DD-RSH-CAM predicts that Ca(NH₂)₂ [No. 141] has a theoretical bandgap of 6.2 eV.
r²SCAN+U predicts that Li₂CoF₆ [No. 136] has a theoretical bandgap of 2.2 eV.
DFT (PBE) gives NdScSi [I4/mmm] (remark: 4f levels left out) a theoretical bandgap of 0.0 eV.
hybrid DFT (HSE06) predicts that Bi2ScGaO6 [R3] has a theoretical bandgap of 4.1 eV.